DFT results

[rev-vdW-DF2] TaCl3 adsorbed on the Al-terminated Al3Ta(110) surface: shortest bond from adsorbate Ta to surface Ta = 2.65 Å, shortest bond from adsorbate Ta to surface Al = 2.76 Å, shortest bond from adsorbate Cl to surface Al = 2.36 Å, longest Ta-Cl bond length within the adsorbate = 2.60 Å